crystal & symmetry & method & remark & formation energy [eV/atom] \\
\hline
ordered In0.6Al0.4As0.6Sb0.4 & R3m, #160 & PBEsol+D3(BJ) & doubtful: it includes the strain energy of another functional's geometry & -0.10 \\
InTi2N & R-3m, #166 & MS2 & doubtful: it includes the strain energy of another functional's geometry & -1.12 \\
MgAgAsO4 & Cmcm & N12 & - & -1.47 \\
Ru3W & Pmm2, #25 & TM & doubtful: it includes the strain energy of another functional's geometry & -0.01 \\
Al2Ni & Immm, #71 & RPA@r2SCAN & - & -0.39 \\
SnB2O3Cl2 & P31m, #157 & RPA@r2SCAN & - & -1.69 \\
GaZnHf4 & I422, #97 & revTPSS & - & -0.30 \\
Hg4BeSe5 & I-4, #82 & r2SCAN+SOC & - & -0.39 \\
Al3NPAs & P3m1, #156 & PET-OMAD-S (machine-learned potential) & - & -0.50 \\
TaNbAsP & Pc & PET-OMAD-S (machine-learned potential) & - & -0.85 \\
MgPt2 & P-62m & r²SCAN & - & -0.61 \\
PdCuAs & F-43m, #216 & r2SCAN+rVV10 & - & -0.10 \\
YScIn2N4 & C2/m & WC & doubtful: it includes the strain energy of another functional's geometry & -0.87 \\
SrCa3Cd2O6 & C2 & MACE-MPA-0+D3(BJ) (machine-learned potential) & - & -2.53 \\
Ag2GeO3 & P2_12_12_1, #19 & r²SCAN & - & -0.98 \\
CrGaNbVO8 & Cm & HSE & - & -2.33 \\
LiYS2 & I41/amd & SCAN & - & -2.15 \\
SnAgY & F-43m, #216 & OFR2 & - & -0.61 \\
ScK2F5 & P4/mmm, #123 & r²SCAN & - & -3.63 \\
HfPbSe3 & P-1, #2 & r²SCAN & - & -1.08 \\
ZnRuSr & P-6m2, #187 & GGA-PBEsol & - & 0.29 \\
SnKSeS2 & P1, #1 & r2SCAN+D3(BJ) & - & -0.84 \\
ordered Hf1.5Zr0.5Pd & P4mm, #99 & r2SCAN+rVV10 & - & -0.52 \\
ordered Pb2CdS1.5Se1.5 & C2/m, #12 & GGA-PBEsol & - & -0.52 \\
ordered Cd0.25Hg0.25Zn0.5Te0.75Se0.25 & Cm, #8 & r2SCAN+D4 & doubtful: it includes the strain energy of another functional's geometry & -0.47 \\
Ga3Ag & P4/mmm, #123 & GGA-PBEsol & - & 0.03 \\
Fe5Mo & C2/m, #12 & LDA & doubtful: it includes the strain energy of another functional's geometry & 0.05 \\
HfLiNO & Pmmn, #59 & GGA-PBEsol & - & -2.31 \\
TaInSr2O6 & Fm-3m, #225 & GGA-PBEsol & - & -2.72 \\
ZrTiNi4Si4 & Cmmm & LDA & - & -0.77 \\
TiNbC2 & R-3m & HSE & doubtful: it includes the strain energy of another functional's geometry & -0.89 \\
ZnTi2Hf & P4/mmm, #123 & PET-MAD-S 1.6 (machine-learned potential) & - & -0.06 \\